Computed values

Formula & Symmetry & System & observed & Method & Result \\
\hline
CaGa$_2$Al$_2$ & P4/nmm, #129 & (100) slab, 6.4 Å thick film & - & r2SCAN & workfunction 4.10 eV \\
Ga$_6$NP$_2$As$_3$ & C2, #5 & neutral As-on-P antisite (As$_\text{P}$) (site 2 of 2), 36-atom supercell, elemental reference states & - & MACE-MPA-0 (machine-learned potential) & E$_{form}$ 0.30 eV \\
LaZnSbS & R$\bar{3}$m, #166 & P-for-Sb substitution (P$_\text{Sb}$), sublattice concentration 1/8 & - & HSE06 & substitutional energy 0.03 eV \\
ilmenite-type MgTiO$_3$ & - & In-for-Mg substitution (In$_\text{Mg}$), sublattice concentration 1/8 & undoped MgTiO3 (geikielite, R-3): band gap = 3.7 eV & r2SCAN & calculated largest gap near E$_F$ 3.928 eV; calculated occupied-unoccupied gap 0.000 eV \\